[r2SCAN+rVV10] α-cristobalite SiO2(101) with an F coverage of 4.9 nm⁻², ligand transfer F* + SnCl4 → Cl* + SnFCl3, which hands Cl to a top Si atom (originally bonded to 3 O and 1 F), 1.63 nm² cell: zero-point correction to the activation barrier (from the adsorbed state) = -0.01 eV, zero-point correction to the transition-state energy (relative to the separated reactants) = 0.00 eV, zero-point correction to the adsorption energy before reaction = 0.01 eV, zero-point correction to the reaction energy (from the separated reactants to the separated products) = -0.02 eV
[r2SCAN+rVV10] bare amorphous InGaZnO4, etch step COF2(g) → COF (on 1 Ga and 1 O) + F (on 2 Zn), with the surface's O-Ga and In-O formed (COF2 breaking its C-F bond), 1.16 nm² cell (remark: one patch of a glass that a learned potential made; the path starts from an adduct; the saddle covers only a later part of the step): zero-point correction to the activation barrier (from the adsorbed state) = -0.02 eV
[r2SCAN+rVV10] clean InAs(001)-β2(2×4), reaction H2O(g) → OH* + H* (dissociative adsorption; OH goes to the In atom and H to the As atom) at a threefold atom at the trench's edge and the dimer atom that it bears (bare In and bare As), 2.96 nm² cell: zero-point correction to the activation barrier (from the adsorbed state) = -0.17 eV, zero-point correction to the transition-state energy (relative to the separated reactants) = -0.09 eV, zero-point correction to the adsorption energy before reaction = 0.08 eV, zero-point correction to the reaction energy (from the separated reactants to the product) = -0.03 eV
[r2SCAN+rVV10] RuAl(110) with 1.0 Cl per nm² on the terrace, etch step *RuCl + *Cl → RuCl2(g) (the Ru is an adatom, and takes Cl from the terrace), 1.00 nm² cell (remark: r2SCAN+rVV10's magnetism here may be an artefact): zero-point correction to the activation barrier = 0.00 eV
[r2SCAN+rVV10] monolayer WSe2, etch step Cl2(g) → Cl (held as an anion, near the surface but with no covalent bond to it) + Cl (on 1 Se) (Cl2 breaking its Cl-Cl bond), 1.51 nm² cell: zero-point correction to the activation barrier (from the adsorbed state) = -0.01 eV, zero-point correction to the transition-state energy (relative to the separated reactants) = 0.00 eV, zero-point correction to the adsorption energy before reaction = 0.01 eV, zero-point correction to the reaction energy (from the separated reactants to the product) = 0.00 eV
[r2SCAN+rVV10] Si0.5Ge0.5(100)-2×1 with one H saturating the dangling bond of each dimer atom, etch step (*Ge)(*Si)(*SiH)Ge(OH) + H2O(g) + H2O(g) → (*Si)(*SiH)Ge(OH)2 + *GeH + H2O(g) (H2O breaking the Ge-Ge back bond, with a second H2O as the proton's relay), at the Ge that starts bonded to O at 1.81, Si at 2.40, Si at 2.47 and Ge at 2.45 Å, whose 2.45 Å bond breaks, 1.22 nm² cell (remark: one random arrangement of the alloy): zero-point correction to the activation barrier (from the adsorbed state) = -0.15 eV, zero-point correction to the transition-state energy (relative to the separated reactants) = 0.04 eV, zero-point correction to the co-adsorption energy of both molecules before reaction = 0.19 eV, zero-point correction to the reaction energy (from the separated reactants to the separated products) = 0.01 eV
[r2SCAN+rVV10] ZnF2 surface with (110) orientation, ligand transfer F* + SiCl(CH3)3 → Cl* + SiF(CH3)3, which hands Cl to a top Zn atom (originally bonded to 5 F), 1.65 nm² cell: zero-point correction to the activation barrier (from the adsorbed state) = -0.02 eV, zero-point correction to the transition-state energy (relative to the separated reactants) = -0.02 eV, zero-point correction to the adsorption energy before reaction = 0 eV, zero-point correction to the reaction energy (from the separated reactants to the separated products) = 0.01 eV
[r2SCAN+rVV10] bare Ta(110), reaction F* + BF2* → BF3 (ligand's removal by a reducing agent's fragment; following BF3 → BF2* + F*; the grafted B is bonded to three Ta of the surface), 1.23 nm² cell: zero-point correction to the activation barrier = 0.02 eV, zero-point correction to the reaction energy (to the separated products) = 0.06 eV
[r2SCAN+rVV10] Si(111), with one H on each top Si atom, etch step (*Si)SiI3 + HI(g) → *SiH + SiI4(g) (HI breaking the last Si-Si back bond; once the site has reacted with 2 HI), 1.15 nm² cell (remark: other bonds change too): zero-point correction to the activation barrier (from the adsorbed state) = -0.03 eV, zero-point correction to the transition-state energy (relative to the separated reactants) = -0.02 eV
[r2SCAN+rVV10] H-passivated Ge(001)-(2×1), reaction GeCl2(g) + H* → GeHCl2* (insertion in a surface bond) at a surface Sn atom next to Ge, 2.56 nm² cell: zero-point correction to the activation barrier (from the adsorbed state) = -0.02 eV, zero-point correction to the transition-state energy (relative to the separated reactants) = 0.01 eV, zero-point correction to the adsorption energy before reaction = 0.03 eV, zero-point correction to the reaction energy (from the separated reactants to the product) = 0.07 eV
[r2SCAN+rVV10] adsorbate-free TiN(100), reaction GaMe3 → GaMe2* + Me* (dissociative adsorption), 1.16 nm² cell (remark: its electronic state is in doubt; the saddle may be that of another motion): zero-point correction to the activation barrier (from the adsorbed state) = -0.06 eV, zero-point correction to the transition-state energy (relative to the separated reactants) = -0.04 eV
[r2SCAN+rVV10] otherwise clean GaAs(001) surface in its c(4×4)α reconstruction, reaction CH3* + H* → CH4(g) (recombinative desorption) at the two atoms of one dimer (Ga-CH3 and As-H), the dimer is the middle one of its block, 1.28 nm² cell (remark: the surface rearranged as it relaxed): zero-point correction to the activation barrier = -0.07 eV, zero-point correction to the reaction energy (to the separated products) = 0.03 eV
[r2SCAN+rVV10] pristine GaP(110), reaction Sb(CH3)3(g) → Sb(CH3)2* + CH3* (dissociative adsorption; Sb(CH3)2 goes to the P atom and CH3 to the Ga atom) at two bonded surface atoms (bare Ga and bare P), 1.25 nm² cell: zero-point correction to the activation barrier (from the adsorbed state) = -0.05 eV, zero-point correction to the transition-state energy (relative to the separated reactants) = -0.02 eV, zero-point correction to the adsorption energy before reaction = 0.03 eV, zero-point correction to the reaction energy (from the separated reactants to the product) = 0.01 eV
[r2SCAN+rVV10] H/Ge(111) at a coverage of one H on every top-layer Ge atom, etch step (*Ge)GeHF2 + H2O(g) → *GeH + GeHF2(OH)(g) (H2O breaking the last Ge-Ge back bond), 1.25 nm² cell: zero-point correction to the activation barrier (from the adsorbed state) = -0.13 eV, zero-point correction to the transition-state energy (relative to the separated reactants) = -0.07 eV, zero-point correction to the adsorption energy before reaction = 0.06 eV, zero-point correction to the reaction energy (from the separated reactants to the separated products) = -0.02 eV
[r2SCAN+rVV10] clean (110) face of GeO2 in the tetragonal rutile structure, etch step COF2(g) → COF (on 1 O) + F (on 1 Ge) (COF2 breaking its C-F bond), 1.07 nm² cell (remark: sensitive to the slab's thickness): zero-point correction to the activation barrier (from the adsorbed state) = -0.05 eV, zero-point correction to the transition-state energy (relative to the separated reactants) = 0.00 eV, zero-point correction to the adsorption energy before reaction = 0.05 eV, zero-point correction to the reaction energy (from the separated reactants to the product) = 0.04 eV
[r2SCAN+rVV10] bare beta-Ga2O3(010), ligand transfer O* + TiF4 → O-TiF3* + F*, which hands F to a top Ga atom (originally bonded to 3 O), 1.37 nm² cell (remark: the saddle may be that of another motion; the surface is metastable, as it has a lower form): zero-point correction to the activation barrier (from the adsorbed state) = -0.01 eV, zero-point correction to the transition-state energy (relative to the separated reactants) = 0.05 eV
[r2SCAN+rVV10] amorphous AlOF, ligand transfer F* + SiHCl(CH3)2 → H* + SiFCl(CH3)2, which hands H to a top Al atom (originally bonded to 4 F and 2 O), 1.39 nm² cell (remark: one site of one small amorphous model; the starting site has a lower form): zero-point correction to the activation barrier (from the adsorbed state) = -0.01 eV, zero-point correction to the transition-state energy (relative to the separated reactants) = 0.02 eV, zero-point correction to the adsorption energy before reaction = 0.03 eV, zero-point correction to the reaction energy (from the separated reactants to the separated products) = -0.01 eV
[r2SCAN+rVV10] Ru(10-10) with a terrace F coverage of 1.1 nm⁻², etch step *RuF3 + *F → RuF4(g) (the Ru is an adatom, and takes F from the terrace), 0.92 nm² cell (remark: r2SCAN+rVV10's magnetism here may be an artefact; the initial surface has a lower form): zero-point correction to the activation barrier = -0.01 eV